DFT results

1. ferroelectric orthorhombic hafnium dioxide, missing oxygen atom neighboring a silicon-on-hafnium substitution (VO–SiHf), charge -3, spin 1/2, on the O site with 3 Hf at a mean 2.10 Å, about C1 symmetry, nucleus: Hf with 7 O at 2.06 to 2.26 Å, 5.48 Å from the atom with the most spin: HSE06 (remark: hardly checked against measurements for such a metal; the electron may be partly the host's own; the orbital term is left out, and may be large; the isotropic part lacks core polarization) isotropic ¹⁷⁷Hf hyperfine coupling a 20.2 MHz, axial ¹⁷⁷Hf hyperfine coupling b (A∥ = a + 2b) 0.68 MHz